[ωB97M-V/SMD//B3LYP-D4 with no outer waters] aqueous [Fe(C6H5O3)(H2O)4]²⁺, octahedral, sextet, ligand bound by 1 carbonyl O and 1 phenolic O; ligand, in any protonation state: maltolate: Wiberg bond order from Fe to the ligand's phenolic O = 0.53, Wiberg bond order from Fe to the ligand's carbonyl O = 0.32, min. Fe–O(aqua) Wiberg bond order (WBO) = 0.20, largest Fe–O(water) Wiberg bond index = 0.22